Simulation summary

| Compound | Space group | System | Method | Local magnetic moment on K [μ_B] | Trace of the relaxation volume tensor [Å³] | Minimum K-Zr distance [Å] |
|---|---|---|---|---|---|---|
| Zr (zirconium) | P6_3/mmc, no. 194 | substitutional K atom (K_Zr) | r2SCAN meta-GGA | 0 | 9.0 | 3.28 |